Calculated properties

* SiH2Cl adsorbed on Si-terminated TaSi2(10-12) precovered with 7.9 Br per nm², 1.53 nm² cell: rev-vdW-DF2 (remark: the surface itself rearranges; the layer rearranges into a higher form than its reference, and a lower one may exist; an adsorbed state may be short-lived; the layer has a lower arrangement that the search missed; may include a further rebuilding of the surface) shortest bond from adsorbate Si to surface Si 2.40 Å, longest Si-H bond length within the adsorbate 1.49 Å, Si-Cl bond length within the adsorbate 2.08 Å